HSE06 gives an interstitial ruthenium atom (Ru_i) in Si2CN4 (silicon carbodiimide nitride) in Aea2 (remark: a lower state may be missing; this method missed its lab check on levels) a spectral width of the emission at T = 300 K (e⁻ capture, initial q = +1) of 0.83 eV.
DD-RSH-CAM predicts that vanadium (V, which isn't a vacancy) on Si's site in ZrSiO4 in I41/amd (remark: this method missed its lab check on levels) has a spectral width of the emission at T = 300 K (e⁻ capture, initial q = +1) of 0.92 eV.
DD-RSH-CAM gives gold at the aluminum position (Au_Al) in ordered AlSb0.125As0.875 in F-43m (ordered-alloy host, Wyckoff position 16e, coordinated by 3 As and 1 Sb (mean bond length 2.49 Å)) (remark: may be too deep) a spectral width of the emission at T = 300 K (e⁻ capture, initial q = 0) of 0.20 eV.
DD-RSH-CAM predicts that lead at the aluminum position (Pb_Al) in ordered AlSb0.5As0.5 in P-4m2 (ordered alloy) (remark: this method missed its lab check on levels) has a PL band width W(300 K) for hole capture by the 0 state of 0.27 eV.
HSE06 predicts that iron at the indium position (Fe_In) in ordered In0.5Al0.5P in P-4m2 (remark: this method missed its lab check on levels) has a spectral width of the emission at T = 300 K (e⁻ capture, initial q = 0) of 0.23 eV.
DD-RSH-CAM gives an interstitial chromium atom (Cr_i) in ordered AlSb0.75As0.25 in P-43m (ordered alloy) (remark: a lower state may be missing; a charge may not be stable; this method missed its lab check on levels) a spectral width of the emission at T = 300 K (e⁻ capture, initial q = +2) of 0.19 eV.
DD-RSH-CAM gives C on S's site in Zn4SeS3 in P-43m (an ordered alloy) a spectral width of the emission at T = 300 K (e⁻ capture, initial q = 0) of 0.46 eV.
HSE06 predicts that iridium at the scandium position (Ir_Sc) in cubic scandium oxide in Ia-3 (substitutional site 8a, coordination number 6 with O ligands, mean bond length at the site 2.12 Å) has a spectral width of the emission at T = 300 K (e⁻ capture, initial q = +1) of 0.67 eV.
HSE06 predicts that rhodium at the aluminum position (Rh_Al) in ordered Ga0.25Al0.75P in P-43m (ordered alloy) has a PL band width W(300 K) for hole capture by the -1 state of 0.26 eV.
DD-RSH-CAM predicts that palladium at the zinc position (Pd_Zn) in ordered Mg0.25Zn0.75Se in P-43m (ordered alloy) has a PL band width W(300 K) for hole capture by the -1 state of 0.29 eV.
HSE06 predicts that antimony at the aluminum position (Sb_Al) in ordered Ga0.75Al0.25P in P-43m (ordered alloy) has a PL band width W(300 K) for hole capture by the +1 state of 0.30 eV.
DD-RSH-CAM gives cobalt at the yttrium position (Co_Y) in rhombohedral yttrium oxyfluoride (remark: this method missed its lab check on levels) a spectral width of the emission at T = 300 K (e⁻ capture, initial q = 0) of 0.89 eV.
HSE06 predicts that interstitial Pt in Al7BN8 in Cm (an ordered alloy) (remark: a lower state may be missing; this method missed its lab check on levels) has a spectral width of the emission at T = 300 K (e⁻ capture, initial q = +1) of 0.65 eV.
HSE06 gives molybdenum at the germanium position (Mo_Ge) in ordered GeSe0.75S0.25 in P-1 (at the 2i position of the ordered alloy, a site surrounded by 1 S and 2 Se atoms at 2.53 Å on average) a PL band width W(300 K) for hole capture by the 0 state of 0.28 eV.
DD-RSH-CAM gives rhodium at the indium position (Rh_In) in ordered In0.25Al0.75P in P-43m (ordered alloy) a spectral width of the emission at T = 300 K (e⁻ capture, initial q = 0) of 0.31 eV.
HSE06 gives barium at the zinc position (Ba_Zn) in cubic zinc sulfide (remark: a charge may not be stable) a spectral width of the emission at T = 300 K (e⁻ capture, initial q = +1) of 0.47 eV.
DD-RSH-CAM predicts that Sr on Li's site in ferroelectric LiNbO3 in R3c (remark: this method missed its lab check on levels) has a PL band width W(300 K) for hole capture by the 0 state of 0.72 eV.
HSE06 gives an interstitial palladium atom (Pd_i) in fluorite calcium fluoride (remark: a lower state may be missing; this method missed its lab check on levels) a PL band width W(300 K) for hole capture by the 0 state of 0.81 eV.
DD-RSH-CAM gives an interstitial manganese atom (Mn_i) in zinc-blende ZnSe in F-43m (remark: a lower state may be missing; this method missed its lab check on levels) a PL band width W(300 K) for hole capture by the +1 state of 0.55 eV.
DD-RSH-CAM gives potassium at the gallium position (K_Ga) in α-gallium oxide a spectral width of the emission at T = 300 K (e⁻ capture, initial q = -1) of 0.82 eV.
DD-RSH-CAM predicts that rhenium at the zinc position (Re_Zn) in ordered Mg0.125Zn0.875Se in F-43m (ordered alloy, Wyckoff position 4b, coordinated by 4 Se at an average distance of 2.47 Å) has a spectral width of the emission at T = 300 K (e⁻ capture, initial q = +2) of 0.27 eV.
DD-RSH-CAM gives Cr on Al's site in YAG (Y3Al5O12) in Ia-3d (on the 16a site with 6 O neighbours at a mean 1.92 Å) (remark: this method missed its lab check on levels) a spectral width of the emission at T = 300 K (e⁻ capture, initial q = +1) of 0.77 eV.
HSE06 gives Mn on Hf's site in HfZrO4 in P21 (an ordered alloy) (remark: this method missed its lab check on levels) a spectral width of the emission at T = 300 K (e⁻ capture, initial q = -1) of 0.82 eV.
HSE06 predicts that antimony at the gallium position (Sb_Ga) in ordered Ga0.875Al0.125As in F-43m (ordered-alloy cell, site 4a, As coordination number 4, mean interatomic distance to these As atoms 2.46 Å) has a PL band width W(300 K) for hole capture by the +1 state of 0.25 eV.